With HSE06+D3(BJ), we obtain for an O vacancy near the interface of amorphous Al2O3 on monolayer MoS2 (3.7 Å into the amorphous Al2O3 from interface 1, total charge 0, reaction: the O vacancy + H2 → 2 H on its cations) (remark: one path at one site in one model; an end point may not be fully relaxed; may include a change elsewhere in the stack; not checked against measurements) a final-state energy on the reaction path, measured from the unreacted neutral site and isolated H₂ of -0.43 eV.
Calculations on a surface Pt atom (bonded to H and 9 Pt; level with the adsorbate-free surface's top heavy atom; one of 6 alike) beside reacted GeH4 (split into GeH (on Pt) and 3 × H (on Pt)) on clean Pt(111) (coverage 0.94 per nm²) with RPBE ΔSCF on r2SCAN+rVV10 geometries (remark: its lab check passed, but had no case like this; other products may be lower) yield a BE(Pt 4f7/2) relative to the Fermi edge with single-line experimental calibration of 70.89 eV and a ΔEB(Pt 4f7/2) relative to the substrate line of -0.17 eV.
With HSE06, we obtain for Sr on Hf's site next to Ta on Hf's site in monoclinic HfO2 in P21/c (charge 0, spin 1/2, about C1 symmetry) a sum of Hf atomic spin populations of -0.03 electrons, a sum of O atomic spin populations of 1.01 electrons, a sum of Sr atomic spin populations of 0.02 electrons and a sum of Ta atomic spin populations of 0.00 electrons.
Calculations on a Cl atom (bonded to Si, and to Ir of the surface) of intact adsorbed SiMeCl3 on Ir(111) slab with a p(2×2) array of O adatoms in threefold fcc positions (¼ monolayer) (coverage 0.98 per nm²) with r2SCAN ΔSCF on r2SCAN+rVV10 geometries (remark: not checked against measurements; at best metastable, as a reacted form is lower) yield a core-level Cl 2p3/2 binding-energy shift (relative to Cl bonded to Si in gaseous SiMeCl3, after adding the adsorbate-free surface's work function) of -1.02 eV, an initial-state part of the Cl 2p3/2 shift (relative to Cl bonded to Si in gaseous SiMeCl3, after adding the adsorbate-free surface's work function) of 1.45 eV and a final-state (screening) part of the Cl 2p3/2 shift (relative to Cl bonded to Si in gaseous SiMeCl3, after adding the adsorbate-free surface's work function) of -2.47 eV.
Calculations on an unsupported 6-cation-layer Hf₀.₅Zr₀.₅O₂ (1̄11) slab cleaved from the monoclinic P21/c phase (Hf and Zr in alternate planes, bare, doped with 2 Lu for Hf and 1 O vacancy per 44 Å² cell, dopants in the middle layers) with LDA on r2SCAN+rVV10 geometries (remark: not checked against measurements) yield a Lu doping energy relative to bixbyite Lu₂O₃ as reactant and monoclinic HfO₂ as product of 0.706 eV per Lu and an absolute value of the change in the vacuum potential jump on dopant incorporation of 0.00 eV.
Calculations on a defect pair of N at the O position and N at the O position (NO–NO) in bixbyite O₃Sc₂ (charge +1, C2 symmetry, local vibrational mode: the only one, mainly a stretch of N-N) with r2SCAN yield a KE(N)/KE(mode) for one of the defect's two N atoms of 0.50, a fractional contribution to the mode's kinetic energy from the defect's other nitrogen atom of 0.50 and a tilt of the oscillation direction away from ⟨110⟩ for the other N atom of the defect complex of 9 °.
Calculations on a 6-atom Ru cluster on α-cristobalite SiO2(101) with 2.4 OSiMe3 and 2.4 OH per nm² (lowest form found, unreacted with the surface) with rev-vdW-DF2 (remark: the same calculation in r2SCAN+rVV10 missed its lab check; may include a change of the surface itself; an atom lies within the surface) yield an energy per atom relative to the bulk metal of 3.03 eV and a binding energy per atom relative to free atoms (positive = bound) of 4.13 eV.
With r2SCAN, we obtain for Al incorporated on the Si sublattice where Si-terminated CoSi₂(111) meets Ru(0001) in a coincidence lattice (one solute atom per 0.86 nm², matched at 7:13 surface cells, rotated by 5.2°, Ru strained by 2% and 2%) (remark: this method missed its lab check; an idealized interface, with no sites tried inside the Ru; the conductor would break within itself first) a Δ(2γ_int) per solute atom in the Rice-Wang model, solute on the Ru fracture surface (negative = embrittling) of 1.49 eV and a change in ideal work of separation per area, solute remaining on the Ru surface of 0.28 J/m^2.